First-principles data

Calculations on an O atom (bonded to 2 In and 2 Ga; 3.15 Å from the defect) at an O vacancy holding two H (charge 0; as two H on metals; the missing O was bonded to 2 In, 1 Ga and 1 Zn; nearest metals Ga at 2.1 Å, In at 2.2 Å, Zn at 2.3 Å, In at 2.5 Å and Zn at 3.2 Å) in a-InGaZnO₄ with DFT (r2SCAN) (remark: not checked against measurements; a learned potential made the glass; with the core hole its sign may differ) yield an initial-state O 1s binding-energy shift (relative to its element's mean in the defect-free film) of 0.39 eV and an initial-state O 1s binding-energy shift (relative to the same atom without the defect) of 0.16 eV.